First-principles data

We ran r2SCAN meta-GGA on ZnBeS<sub>2</sub>(120) surface (Pmc2<sub>1</sub>) and found that its γ<sub>surf</sub> is 0.52 J m-2.
When Ag2Ga2TeS3 (C2) is calculated with HSE06 hybrid DFT, the calculated smallest direct band-gap energy E<sub>g</sub>,dir is 1.90 eV, the density is 5.04 g/cm³ and the energy above the convex hull of competing phases is 26 meV/atom.
When Fe<sub>4</sub>AlSi<sub>3</sub> (Im-3m) is calculated with r2SCAN meta-GGA, the B<sub>0</sub> is 263 GPa.
When KBaPb<sub>2</sub>Hf<sub>2</sub>TiTaS<sub>12</sub> (Pm) is calculated with r2SCAN meta-GGA, the density is 5.51 g/cm³, the energy above the convex hull of competing phases is 34 meV/atom and the atomisation energy per atom is 4.94 eV per atom.
When BaN<sub>4</sub> (P4<sub>2</sub>/mnm) is calculated with r2SCAN meta-GGA (remark: the magnetic order is undecided), the site magnetic moment (max.) is 0.14 Bohr magnetons, the magnetisation μ<sub>0M</sub> is 0.00 T and the absolute value of the spin polarization at E<sub>F</sub> is 0.00 %.
When Mg<sub>4</sub>NiO<sub>5</sub> (R-3m) (temperature: 300) is calculated with DFT (PBEsol) (remark: without scattering by spins), the maximum directional κ<sub>lat</sub> at T = 300 K from the phonon BTE with PBEsol force constants is 22.60 W/m-K, the orientation-averaged κ<sub>ph</sub> at 300 K with all elements monoisotopic, from PBEsol Boltzmann transport is 20.22 W/m-K, the PBEsol lattice thermal conductivity κ<sub>a</sub> at T = 300 K from the Peierls–Boltzmann equation is 22.60 W/m-K, the lattice thermal conductivity along the b axis at 300 K from the Boltzmann transport equation with PBEsol is 22.60 W/m-K and the lattice thermal conductivity κ<sub>l</sub> parallel to c at T = 300 K from Boltzmann transport calculations with the PBEsol functional is 11.28 W/m-K.
When La<sub>2</sub>NiMnO<sub>6</sub> (P2<sub>1</sub>/c) (double counting: following, bands: r2scan, kelvin: 600, wavelength: 633) is calculated with r²SCAN+DMFT at 600 K with no U on the anions, the DMFT reflectance at 633 nm is 19 %, the absorption coefficient at a wavelength of 633 nm from dynamical mean-field theory is 0.0 per μm, the threshold energy hν for an absorption coefficient of 5 per μm (insulator, DMFT) is 2.5 eV and the share of incident solar energy absorbed by a 200 nm thin film in DMFT is 17 %.
We ran r2SCAN meta-GGA on In6SnO7(OH)7 (P1) and found that its formation energy per atom is -1.53 eV per atom.